r2SCAN+rVV10 run on orthorhombic potassium arsenate monobasic finished: ρ_calc = 2.95 g/cm³, energy above the convex hull of competing phases = -28 meV per atom, cohesive energy per atom = 4.01 eV per atom [observed: KH2AsO4 (I-42d): density 2.867 g/cm³ (single crystal, 293 K)]
GGA-PBEsol run on monoclinic Hf₄InN [P2/m] finished: ρ_calc = 12.75 g/cm³, energy above the convex hull of competing phases = 75 meV per atom, Fermi-level density of states = 0.51 per eV per atom
r²SCAN run on monoclinic Fe₃Ni₃B₂ [P2₁] finished: ρ_calc = 7.88 g/cm³, energy above the convex hull of competing phases = 66 meV per atom, cohesive energy per atom = 5.21 eV per atom, Fermi-level density of states = 0.56 per eV per atom
vdW-DF-cx run on hexagonal Ba₂PtCu [P6₃/mmc] finished: ρ_calc = 6.38 g/cm³, energy above the convex hull of competing phases = 34 meV per atom, Fermi-level density of states = 1.11 per eV per atom
r²SCAN run on Ba3TiO5 [I4/mcm] finished: ρ_calc = 5.64 g/cm³, energy above the convex hull of competing phases = -7 meV per atom, cohesive energy per atom = 5.95 eV per atom
r²SCAN run on tetragonal Ba₂HfO₄ [I4/mmm] finished: ρ_calc = 7.34 g/cm³, energy above the convex hull of competing phases = -10 meV per atom, cohesive energy per atom = 6.54 eV per atom
r2SCAN+rVV10 run on trigonal Mg₂Al₂Te₂Se₃ [P3̄m1] finished: ρ_calc = 4.22 g/cm³, energy above the convex hull of competing phases = 3 meV per atom, cohesive energy per atom = 3.73 eV per atom
revTPSS run on Sc4CN [C2/m] finished: ρ_calc = 3.44 g/cm³, Fermi-level density of states = 0.48 per eV per atom